We ran r²SCAN on r²SCAN+rVV10 geometries on a Sn atom (in C5H14NOSn; bonded to O, C and N, and to 2 O of the surface) of the adsorbed product of the step O-Sn(iPr)(NMe2)2* + H2O → O-Sn(iPr)(NMe2)(OH)* + HNMe2 (earlier: Sn(iPr)(NMe2)3 binds at O-H and loses NMe2 as HNMe2) on hydroxylated w-ZnO(0001) with a bridging OH coverage of 5.6 nm⁻² (at a coverage of 0.92/nm²) (remark: the slab has an unscreened polarization field; the product may have lower forms) and found that its ground-state q_Bader(Sn) is 2.11 e, its final-state Bader charge of Sn, including the core-hole charge is 2.30 e and its adsorbate Bader electron gain in the core-hole state (overstates charge transfer) is 0.37.

When amorphous silicon oxycarbide with 9% C and without H, containing one interstitial Sn atom (charge state +1, averaged over the lowest-energy site in each cell) is calculated with DFT-r2SCAN (remark: the glass is a bond-switching model), the Q_B(Sn) is 1.00 e and the net spin moment is 1 μB.

We ran DFT-r2SCAN on Sn diffusion via vacancies in tungsten carbide (space group P-6m2, #187) (on the W sublattice, in a pair with one W vacancy) and found that its QTAIM charge of Sn in the ground-state configuration is 1.29 e, its μ(Sn) in the lowest-energy state is 0 μB, its relaxation volume in the lowest-energy state is 3.5 Å³, its d_min(Sn-C) in the lowest-energy configuration is 2.33 Å and its d_min(Sn-W) in the lowest-energy configuration is 2.94 Å.

When an added Sn atom in Ni3Si (space group Pm-3m) (having taken the site of one Ni, which it pushed off) is calculated with DFT-r2SCAN, the net Bader charge of tin is 0.68 e, the Sn site moment, m(Sn) is 0 μB, the relaxation volume is 29.3 Å³, the minimum Sn-Ni distance is 2.53 Å and the minimum Sn-Si distance is 2.73 Å.